Simulation summary

| Formula | Space group | Method | Smallest vertical gap relative to the band gap Eg, both from DD-r2SCANH [eV] |
|---|---|---|---|
| O3Rh2(II) | - | DD-r2SCANH with spin-orbit coupling | 0.00 |
| BaHgS2 | Pmc2_1, no. 26 | DD-r2SCANH with spin-orbit coupling | 0.06 |
| Cs2NaInF6 | Fm-3m | DD-r2SCANH with spin-orbit coupling | 0.00 |
| ordered In0.5Al0.5N | Pmc2_1, no. 26 | DD-r2SCANH with spin-orbit coupling | 0.00 |
| AsGaMg2N4 | Pmn2_1, no. 31 | DD-r2SCANH with spin-orbit coupling | 0.00 |
| Mg3ZnO4 | Pm-3m | DD-r2SCANH with spin-orbit coupling | 1.09 |
| Ag2BeSiSe4 | I-4 | DD-r2SCANH with spin-orbit coupling | 0.01 |
| As2O9Sc4 | P1, no. 1 | DD-r2SCANH with spin-orbit coupling | 0.32 |
| NaTlS2 | Pna21 | DD-r2SCANH with spin-orbit coupling | 0.00 |
| Al2Te4Zn | I-4, no. 82 | DD-r2SCANH with spin-orbit coupling | 0.15 |
| Ge4O9Sn | C2, no. 5 | DD-r2SCANH with spin-orbit coupling | 0.05 |
| K2O9Si4 | P6_3/m, no. 176 | DD-r2SCANH | 0.37 |
| Ca2ScTaO6 | P21/c | DD-r2SCANH with spin-orbit coupling | 0.00 |
| ordered ZnSn0.5Si0.5P2 | I-4, no. 82 | DD-r2SCANH with spin-orbit coupling | 0.22 |
| Ga2Se5 | C2/m | DD-r2SCANH with spin-orbit coupling | 0.34 |
| Ag2BInS4 | I-4, no. 82 | DD-r2SCANH with spin-orbit coupling | 0.25 |